DFT results

tetragonal PtAuAgZn (P4mm) by DFT-PBEsol → C13 148.0 GPa, C33 187.4 GPa, C44 60.04 GPa, intraband plasma frequency ω_p (isotropic average) 7.278 eV, ab-plane unscreened plasma frequency 7.199 eV, intraband plasma frequency ω_p (E ∥ c) 7.434 eV
hexagonal CuSnO2 (P63/mmc) by DFT-PBEsol → C13 95.51 GPa, C33 355.7 GPa, C44 34.66 GPa, VRH Poisson's ratio 0.367, polycrystalline P-wave velocity 5.298 km s⁻¹, transverse sound velocity v_t of the polycrystalline aggregate 2.428 km s⁻¹
tetragonal Hf5Cr (P4/mmm) by DFT-PBEsol → C13 93.14 GPa, C33 144.9 GPa, C44 53.23 GPa, maximum spin magnetic moment on a single atom 1.065 μB, VRH Poisson's ratio 0.335, polycrystalline P-wave velocity 3.616 km s⁻¹
tetragonal YZr2Au (P4mm) by DFT-PBEsol → C13 74.37 GPa, C33 104.0 GPa, C44 57.62 GPa, intraband plasma frequency ω_p (isotropic average) 3.446 eV, ab-plane unscreened plasma frequency 3.645 eV, intraband plasma frequency ω_p (E ∥ c) 3.010 eV